First-principles data

Li2VNbO6 (space group #146)
functional: DFT (PBE)
crystal density: 4.073 g/cm³
mean distance to the closest neighbouring atom: 1.855 angstrom
unit-cell parameter a: 5.102 angstrom
unit-cell parameter c: 13.77 angstrom
average distance from the V site to its 6 nearest neighbors: 1.937 angstrom

zinc-blende SiC, under 2.5 GPa
functional: GFN1-xTB (tight binding)
theoretical smallest valence-to-conduction band gap at the same k-point: 3.845 eV
experiment: SiC (3C, F-43m) at ambient pressure: smallest direct gap = 5.8 eV (X5v-X1c critical point transition, assigned with band calculation, reflectivity)

Si4C3Ge (space group #25), under 6 GPa
functional: DFT-LDA
V/N: 12.5 Å³ per atom

bixbyite In2O3
functional: DFT (PBE)
E_form: -1.59 eV atom⁻¹
experiment: formation enthalpy = -930.9 kJ/mol (298 K)

Li7AgO4 (space group #215), keeping the NaLi7O4 lattice
functional: DFT (PBE)
mean distance to the closest neighbouring atom: 2.017 angstrom
average distance from the Ag site to its 10 nearest neighbors: 2.332 angstrom

Zr4InAlC2 (space group #187)
functional: PW91
V/N: 17.9 Å³ per atom

ordered Sn0.4Ge0.6Se (space group #12)
functional: DFT (PBE)
E_form: -0.29 eV atom⁻¹

Ca2AsCl (space group #156), biaxially strained by +3% in the (0001) plane
functional: HSE06@PBE
theoretical band-gap energy: 2.49 eV